[r2SCAN with hybrid band edges] HfxTi1−xO2 (x = 0.8)/4H-SiC insulator-semiconductor interface (remark: a learned potential made the glass; this method failed a lab check: barrier for electrons): conduction band discontinuity (barrier for electrons) = 0.417 eV
[a dielectric-dependent hybrid + spin-orbit coupling] SrTiO3/La0.5Y0.5Al0.25In0.75O3 on SrTiO3(001): ΔEv (SrTiO3 relative to La0.5Y0.5Al0.25In0.75O3) = -0.041 eV, theoretical band gap of SrTiO3 = 3.447 eV, theoretical band gap of La0.5Y0.5Al0.25In0.75O3 = 5.353 eV